At the HSE06 level, the tungsten-yttrium pair (W$_{\mathrm{Hf}}$–Y$_{\mathrm{Hf}}$) in ordered Hf$_{0.5}$Zr$_{0.5}$O$_{2}$ (Pc) (polar orthorhombic phase, Hf and Zr in alternate (001) planes, charge -1, spin 1, about C1 symmetry, nucleus: W with 7 O at 2.03 to 2.29 Å, part of the defect and with the most spin) shows a Voronoi atomic spin population ρ of 1.519 electrons, an integrated s spin density inside the atomic PAW sphere of 0.071 electrons, a net p-electron spin within the atom's projector augmented-wave sphere of 0.005 electrons, a d-orbital spin population in the atom's PAW sphere of 1.451 electrons and an atomic f spin population ρ$_{f}$ (PAW sphere) of 0.001 electrons. According to rev-vdW-DF2, the band of the Si-O stretch of OH bonded to Si (mixed with the motion of the slab's own bonds; 4 modes per cell) at the reacting site before the step O-H* + SiMe3(NC4H8) → O-SiMe2(NC4H8)* + CH4 on amorphous SiO$_{2}$ with a surface OH density of 4.1 nm⁻² (1.5 nm² per periodic cell) (remark: one small patch, and a learned potential made the glass) has a bond length averaged over the stretching bonds of 1.631 Å. At the ωB97X-D3(BJ) level, an intermediate of the gas-phase ligand exchange Ta(CH3)F4 + Al(CH3)3 → Ta(CH3)2F3 + Al(CH3)2F (singlet, with both the old and the new bonds) shows a d(Al–F) for the bond formed by the reaction of 1.81 Å and a Mayer bond order (MBO) of the Al–F bond created during the reaction of 0.56. At the transition-state theory on r2SCAN+rVV10 level, the reaction Si-C + HBr → Si-Br + H-C of one molecule with one Si-C bond in amorphous Si40C44H60 (SiC:H, [H] = 42 at.%) (a 1.89-Å bond chosen so that the product is low in energy, with 4 C on the attacked Si and 1 H plus 3 Si on the leaving C at 84°, 113° and 116° to the bond) (remark: not checked against measurements; the glass is a bond-switching model; may be several orders of magnitude too high; no tunnelling or back reaction) shows a common logarithm of the rate constant in s⁻¹ at T = 25 °C, given a molecule neighboring the bond of -8.4 and a log₁₀ of the pseudo-first-order rate constant per bond in s⁻¹, in equilibrium with gas at 1 bar and 25 °C of -21.3. At the binary-encounter-Bethe (BEB) theory on G0W0 levels//ωB97X-D3(BJ) level, gaseous Zr(NCO)(OMe)3 (name: (isocyanato)trimethoxozirconium) (remark: not checked against measurements) shows a total electron-impact ionization cross section Q$_{ion}$(100 eV) of 23.5 Å², a total electron-impact ionization cross section Q$_{ion}$(200 eV) of 19.4 Å², a total electron-impact ionization cross section Q$_{ion}$(500 eV) of 11.8 Å² and a total electron-impact ionization cross section Q$_{ion}$(1000 eV) of 7.25 Å². At the r2SCAN+rVV10//rev-vdW-DF2 level, solid Fe(C10H12O)(CO)3 (C10H12O has SMILES CC(=O)C=CC1=CCCC=C1) (molecular solid crystallizing in P21/c, primitive cell containing 4 formula units) (remark: the same calculation in rev-vdW-DF2 missed its lab check on differences between like compounds; melting and decomposition are ignored) shows a log10 of the vapor pressure in Pa at 25 °C of -4.0, a log10 of the vapor pressure in Pa at 75 °C of -1.0, a log10 of the vapor pressure in Pa at 125 °C of 1.3, a log10 of the vapor pressure in Pa at 175 °C of 3.0 and a temperature at which the vapour pressure of the solid reaches 1 Torr of 421 K. According to HSE06, interstitial H near the Si(111)/Si$_{3}$N$_{4}$ interface (interface 1, 2.4 Å deep in Si, 1 bonded Si neighbours when charged +1, 1 when charged -1) (remark: one site in one model; one charge is only metastable; this method missed its lab check) has a Fermi level above the amorphous Si$_{3}$N$_{4}$ VBM at which charge states +1 and -1 have equal formation energy of 2.77 eV and an energy from the +1/-1 transition level up to the amorphous Si$_{3}$N$_{4}$ CBM of 1.68 eV. At the G0W0@ωB97X-D3(BJ)//ωB97X-D3(BJ) level, gaseous Sb(OEt)3 (name: triethoxoantimony) (remark: not checked against measurements) shows an E$_{B}$ of occupied level 14 (numbered from the HOMO, degenerate levels grouped) of 16.0 eV, an E$_{B}$ of occupied level 15 (numbered from the HOMO, degenerate levels grouped) of 16.2 eV, an E$_{B}$ of occupied level 16 (numbered from the HOMO, degenerate levels grouped) of 16.4 eV, an E$_{B}$ of occupied level 17 (numbered from the HOMO, degenerate levels grouped) of 18.3 eV, an E$_{B}$ of occupied level 18 (numbered from the HOMO, degenerate levels grouped) of 20.2 eV and an E$_{B}$ of occupied level 19 (numbered from the HOMO, degenerate levels grouped) of 20.5 eV. According to binary-encounter-Bethe (BEB) theory on G0W0 levels//ωB97X-D3(BJ), gaseous Al(NMe2)2 (name: bis(dimethylamido)aluminium) (remark: this method missed its lab check) has a peak total electron-impact ionisation cross-section of 20.9 Å². According to HSE06 on r2SCAN geometries, a Zn atom (bonded to 4 O at 1.99 to 2.05 Å) in amorphous oxide with a metal composition of In:Ga:Zn = 1:1:4 (defect-free, melt-quenched sample 6) (remark: such values missed their lab check; a learned potential made the glass) has a C_Q (e²qQ/h) of ⁶⁷Zn of 34.8 MHz. According to DD-PBE0 on HSE06 geometries, the gallium-gallium pair (Ga$_{\mathrm{In}}$–Ga$_{\mathrm{In}}$) in c-In$_{2}$O$_{3}$ (charge +1, spin 1/2, on the In site with 6 O at a mean 2.18 Å and the In site with 6 O at a mean 2.19 Å, about C1 symmetry, nucleus: Ga with 6 O at 1.97 to 2.09 Å, part of the defect, 2.08 Å from the atom with the most spin) has a ⁶⁹Ga quadrupole coupling constant of 13.3 MHz and a Voronoi atomic spin population ρ of -0.008 electrons. At the binary-encounter-Bethe (BEB) theory on G0W0 levels//ωB97X-D3(BJ) level, gaseous AlCl2(NEtMe) (name: dichloro(ethylmethylamido)aluminium) (remark: not checked against measurements) shows a total electron-impact ionization cross section Q$_{ion}$(70 eV) of 20.5 Å², a total electron-impact ionization cross section Q$_{ion}$(100 eV) of 19.7 Å², a total electron-impact ionization cross section Q$_{ion}$(200 eV) of 15.3 Å², a total electron-impact ionization cross section Q$_{ion}$(500 eV) of 8.82 Å² and a total electron-impact ionization cross section Q$_{ion}$(1000 eV) of 5.30 Å². At the r2SCAN+rVV10 level, a shorted capacitor of polar (Pca21) Hf0.5Zr0.5O2 (111) between Ru(0001) electrodes (6 cation planes thick, ordered alloy, hcp Ru strained to fit the film, abrupt single-domain model, polarization counted from cubic fluorite, with In in place of all the outermost cations and 1/2 O removed for each outermost cation at its top interface, polarized away from the top interface, planes counted from the interface that the polarization points away from) (remark: not checked against measurements) shows an out-of-plane polar cation–anion displacement in cation layer 2 of 0.12 Å, an out-of-plane polar cation–anion displacement in cation layer 3 of 0.14 Å, an out-of-plane polar cation–anion displacement in cation layer 4 of 0.15 Å, an out-of-plane polar cation–anion displacement in cation layer 5 of 0.14 Å and an out-of-plane polar cation–anion displacement in cation layer 6 of 0.19 Å. At the optB88-vdW//rev-vdW-DF2 level, AlCl3I adsorbed on Al/Cu-terminated η2-CuAl(001) (axes b < c < a) (remark: the same calculation in rev-vdW-DF2 missed its lab check; some starts fell apart, so it may be short-lived) shows a formation energy ΔE$_{f}$ with respect to solid aluminum and gaseous HCl, HI and H$_{2}$ of -7.21 eV. At the r2SCAN level, Si interstitial near the SiO$_{2}$/Si$_{3}$N$_{4}$ interface (1.8 Å into the amorphous SiO2 from interface 1, bonded to 1 N + 2 O + 1 Si at charge +2, bonded to 2 O + 2 Si at charge 0, Fermi level at the VBM of amorphous Si3N4, against Si) (remark: one site in one model; not checked against measurements) shows a ΔE$_{f}$, charge state +1 of 1.20 eV. At the r2SCAN with half a core hole level, an O atom (neighbours Ga at 1.84 Å (which has 4 O), In at 2.12 Å (5 O), In at 2.21 Å (6 O); 2.47 Å from the defect) at an O vacancy (charge 0; the missing O was bonded to 2 In and 2 Ga; nearest metals Ga at 1.7 Å, Ga at 1.8 Å, In at 2.0 Å, In at 2.4 Å and In at 3.5 Å) in amorphous In-Ga-Zn oxide (In:Ga:Zn = 3:2:1) (1 eV broadening, energy scale calibrated to ZnO's measured peak) (remark: not checked against measurements; a learned potential made the glass; includes a lasting rearrangement of the glass) shows an O K-edge σ$_{abs}$ at peak 1 of 3 of 1.14 Mb, an O K-edge XAS intensity at the top of peak 2 of 3 (as a cross section) of 0.91 Mb and an O K-edge absorption cross section at the 3rd of 3 peaks of 0.90 Mb. At the r2SCAN+rVV10 level, the band of the Ge-H stretch of GeH bonded to three Si (one mode per cell) at the reacting site after the step Si-H* + Hf(NEtMe)4 → Si-Hf(NEtMe)3* + HNEtMe on H-saturated Si$_{0.5}$Ge$_{0.5}$(100)-(2×1) with one H per dimerized surface atom (1.2 nm² per periodic cell) (remark: not checked against measurements; one random arrangement of the alloy; the product may have lower forms) shows an I$_{IR}$ per cell (E ⊥ surface) of 18 km/mol. At the r2SCAN level, interstitial boron (B$_{\mathrm{i}}$) in ordered Ga$_{0.25}$Al$_{0.75}$P (P-43m) (alloy with an ordered atomic arrangement) shows a B–P nearest-neighbour bond length for charge +3 of 1.98 Å, a B–P nearest-neighbour bond length for charge +1 of 1.89 Å, a B–P nearest-neighbour bond length for charge 0 of 1.89 Å and a B–P nearest-neighbour bond length for charge -1 of 1.83 Å. According to r2SCAN, interstitial sulfur (S$_{\mathrm{i}}$) in WSi$_{2}$ (I4/mmm) (energetically preferred site, S with 6 Si and 2 W neighbors) has a S vibrational energy ħω (lowest of three modes, frozen host lattice) of 50 meV, a S LVM energy (middle of 3 modes, fixed host) of 54 meV and a highest of the three localised-mode energies of sulfur (frozen host) of 69 meV. According to r2SCAN, the aluminum-titanium pair (Al$_{\mathrm{Si}}$–Ti$_{\mathrm{Si}}$) in beta-Si$_{3}$N$_{4}$ (in the q = -1 charge state) (remark: such values missed their lab check) has an initial-state chemical shift of the silicon 2p binding energy for one atom 4.2 Å from the centre of the defect, referenced to the perfect lattice of -0.41 eV and an initial-state chemical shift of the nitrogen 1s binding energy for one atom 4.4 Å from the centre of the defect, referenced to the perfect lattice of -0.11 eV. At the r2SCAN+rVV10 with HSE06 band edges level, Ag on As's site in alpha-As2Te3 (C2/m) (on the 4i site with 6 Te neighbours at a mean 2.87 Å) (remark: this method missed its lab check on levels) shows a zero-phonon line (ZPL) for hole capture at q = -2 of 0.42 eV. At the HSE06-D3//r2SCAN+rVV10 level, B2H6 adsorbed on bare GaN(10-10) (coverage 1.01 per nm², reacted: 1 of its B on 1 N, 1 of its H on 1 Ga, rearranged, and in the adsorbate 1 B-H bond opened) (remark: not checked against measurements; other products may be lower) shows an E$_{ads}$ for reactive adsorption from the gas phase (negative if exothermic) of -2.22 eV. According to r2SCAN+rVV10, the ligand transfer F* + Hhfac → hfac* + HF, which hands hfac to a top Sn atom (originally bonded to 6 F) on SnF$_{4}$ (001) surface (1.65 nm² slab cell) has a product-state length of the new O-Sn bond of 2.10 Å. According to LDA + Kubo-Greenwood on PBEsol geometries, randomly placed Nb atoms on Ti sites in TiSi2 (Fddd) (6.2 per 100 lattice sites, or 19% of the Ti sites, atoms at rest, averaged over directions) (remark: the extrapolation to zero broadening is over 20% unsure) has a residual (zero-temperature) resistivity of 10.7 uOhm cm and a residual resistivity per unit defect concentration of 1.7 μΩ cm per % of sites. At the HSE06 level, the phosphorus-carbon pair (P$_{\mathrm{C}}$–C$_{\mathrm{i}}$) in 4H-SiC (P6$_{3}$mc) (at the h site of C, total magnetic moment 0 μ_B for q = +3 and 1 μ_B for q = +2, metastable configuration for q = +2) (remark: it has rearranged away from the named sites; the pair isn't bound at some charges; such values missed their lab check) shows an emission bandwidth at 0 K for electron capture by a center of charge +3 of 0.36 eV and a free-to-bound emission linewidth at 0 K (hole capture in charge state +2) of 0.52 eV. At the HSE06 on r2SCAN geometries level, Te-site-doped CdTe (F-43m) with 4.5×10²⁰ Cl atoms per cm³ (3.12% of that sublattice) (neutral dopants in a periodic supercell, lattice constants fixed at the undoped r2SCAN+rVV10 values, without SOC) (remark: this method missed its lab check; the sampled k-points may miss some valleys) shows an electron Drude effective mass of 0.357 m0 and a bare plasma frequency ω$_{p}$ of 1.32 eV. According to r2SCAN+rVV10, the reaction SiH2Cl2(g) + NH2* → NH(SiH2Cl)* + HCl(g) (exchange with a surface group; the two bonds swap partners) at a surface In atom on InN(0001) with H background coverage around the reaction site (three-quarters of the surface atoms H-terminated, an adjacent In among them, A = 1.30 nm² per cell) (remark: the saddle may be that of another motion; the surface rearranged as it relaxed) has a ZPE correction to the activation barrier, measured from an intermediate of -0.16 eV and a ZPE correction to the transition state energy, referenced to the separated reactants of -0.11 eV. At the HSE06 level, Si on In's site next to interstitial H in zinc-blende InP (F-43m) (in its lowest form at each charge) (remark: the pair may not be bound) shows a shift of the defect formation energy on -1.5% hydrostatic volume change, q = +2, Fermi level pinned at the valence band maximum of 2 meV, a shift of the defect formation energy on +1.5% hydrostatic volume change, q = +2, Fermi level pinned at the valence band maximum of -4 meV, an E$_{f}$(ε) − E$_{f}$(0) for charge state q = +2 with E$_{F}$ at the VBM, biaxial strain ε = -2% in the (001) plane, most favorable orientation of 108 meV, an E$_{f}$(ε) − E$_{f}$(0) for charge state q = +2 with E$_{F}$ at the VBM, biaxial strain ε = +2% in the (001) plane, most favorable orientation of 189 meV, a ΔE$_{form}$ (-1% strain, uniaxial stress ∥ [110], q = +2, E$_{F}$ at VBM, most stable orientation) of 92 meV and a ΔE$_{form}$ (+1% strain, uniaxial stress ∥ [110], q = +2, E$_{F}$ at VBM, most stable orientation) of 23 meV. At the r2SCAN level, interstitial chlorine (Cl$_{\mathrm{i}}$) in Au (Fm-3m) (most favorable site, Cl 4-fold coordinated to Au, μ_Cl referenced to HCl consumed and H$_{2}$ formed) (remark: not checked against measurements; the small cell strains the interstitial, raising its energy) shows a solution energy E$_{sol}$ excluding zero-point energy of 3.95 eV and a heat of solution with zero-point correction of 3.95 eV. According to rev-vdW-DF2, an ordered monolayer of the carboxylic acid C13H10O2 (R-COOH → RCOO* + ½ H2, R = biphenyl-4-yl) on bare Ni(111) (4.81 molecules per nm², 2 per cell) (remark: not checked against measurements; uncertain by about 0.2 μB) has a spin moment change Δm$_{s}$ of the FM slab on coating of 0.2 μB per molecule. According to r2SCAN+rVV10//rev-vdW-DF2, SiH3Cl adsorbed on Ru/Si-terminated CsCl-type RuSi(110) precovered with 6.2 CO per nm² (slab cell with a surface area of 0.97 nm²) (remark: the same calculation in rev-vdW-DF2 missed its lab check on clean surfaces; it may split as it lands; an adsorbed state may be short-lived) has a ΔΔE_ads vs. clean surface (positive = weaker binding) of 0.62 eV. At the ωB97M-V//ωB97X-D3(BJ) level, the gas-phase dissociative ionization e⁻ + As(NH2)(OtBu)2 → As(OtBu)2 + NH2⁺ + 2 e⁻ (remark: not checked against measurements) shows a thermochemical threshold at 0 K of 14.20 eV.